Calculated properties

cadmium oxide(110) (space group No. 225), 11.7 Å thick film | HSE06 | electron affinity: 5.15 eV